{"compound": "monoclinic C7H3F2N", "space_group": "P21/m", "system": "pressurized to 3 GPa", "method": "G0W0+BSE", "binding energy of the lowest direct exciton [eV]": 1.234, "energy of the lowest bright exciton [eV]": 4.177, "refractive index at 589 nm with excitons": 1.805}